r²SCAN gives the P–vacancy complex (P(Ge)–Va(Ge)) in alpha-quartz GeO2 (charge -3) (remark: such values missed their lab check) an initial-state O 1s binding-energy shift from the perfect crystal (one atom 1.9 Å from the defect's centre) of -3.38 eV, an initial-state O 1s binding-energy shift from the perfect crystal (one atom 2.2 Å from the defect's centre) of -2.80 eV, an initial-state O 1s binding-energy shift from the perfect crystal (one atom 2.9 Å from the defect's centre) of -2.58 eV, an initial-state O 1s binding-energy shift from the perfect crystal (one atom 3.1 Å from the defect's centre) of -2.57 eV, an initial-state Ge 2p binding-energy shift from the perfect crystal (one atom 3.2 Å from the defect's centre) of -2.04 eV and an initial-state Ge 2p binding-energy shift from the perfect crystal (one atom 3.4 Å from the defect's centre) of -1.64 eV.